DFT results

HfSiTe [P4/nmm] by r²SCAN+rVV10 => largest principal value of the plasma frequency tensor 4.42 eV, difference between the maximum and minimum plasma frequencies 3.17 eV
1T-S2Ta by r²SCAN+rVV10 => largest principal value of the plasma frequency tensor 5.65 eV, difference between the maximum and minimum plasma frequencies 3.82 eV
ErCoSi2 (erbium cobalt silicide) [Cmcm] by r²SCAN+rVV10 => largest principal value of the plasma frequency tensor 5.94 eV, difference between the maximum and minimum plasma frequencies 3.18 eV
Ba3Ga2Al3 intermetallic [P6_3/mmc] by r²SCAN+rVV10 => largest principal value of the plasma frequency tensor 2.73 eV, difference between the maximum and minimum plasma frequencies 0.34 eV
La4Zn3Sb8 (lanthanum zinc antimonide) [P-42m] by r²SCAN+rVV10 => largest principal value of the plasma frequency tensor 5.06 eV, difference between the maximum and minimum plasma frequencies 3.54 eV
Zr2PTe2 [R-3m] by r²SCAN+rVV10 => largest principal value of the plasma frequency tensor 4.25 eV, difference between the maximum and minimum plasma frequencies 2.32 eV
CNb2Sb2 [P-3m1] by r²SCAN+rVV10 => largest principal value of the plasma frequency tensor 5.98 eV, plasma frequency averaged over directions in the layer plane 5.98 eV
Cs2Au3Zn3 intermetallic [P3m1] by r²SCAN+rVV10 => largest principal value of the plasma frequency tensor 5.02 eV, difference between the maximum and minimum plasma frequencies 3.76 eV
Fe3GaTe2 (iron gallium telluride) [P6_3/mmc] by r²SCAN+rVV10 => largest principal value of the plasma frequency tensor 3.56 eV, ω_p²(majority spin) − ω_p²(minority spin) 6.3 eV²
Zr3Te (zirconium telluride) [I-4] by r²SCAN+rVV10 => largest principal value of the plasma frequency tensor 1.46 eV, difference between the maximum and minimum plasma frequencies 0.21 eV
Y3Sn2Ge3 (yttrium tin germanide) [Cmcm] by r²SCAN+rVV10 => largest principal value of the plasma frequency tensor 5.03 eV, difference between the maximum and minimum plasma frequencies 3.61 eV
PbNb6S8 (lead niobium sulfide) [P-3] by r²SCAN+rVV10 => largest principal value of the plasma frequency tensor 3.68 eV, difference between the maximum and minimum plasma frequencies 3.07 eV
InNTi2 MAX phase by r²SCAN+rVV10 => largest principal value of the plasma frequency tensor 3.38 eV, difference between the maximum and minimum plasma frequencies 0.20 eV
Li5Zn2Si2 (lithium zinc silicide) [P-3m1] by r²SCAN+rVV10 => largest principal value of the plasma frequency tensor 4.12 eV, difference between the maximum and minimum plasma frequencies 0.39 eV
KIr2As2 (potassium iridium arsenide) [I4/mmm] by r²SCAN+rVV10 => largest principal value of the plasma frequency tensor 4.06 eV, difference between the maximum and minimum plasma frequencies 2.24 eV
PtTaTe5 [Cmcm] by r²SCAN+rVV10 => largest principal value of the plasma frequency tensor 4.22 eV, plasma frequency averaged over directions in the layer plane 3.69 eV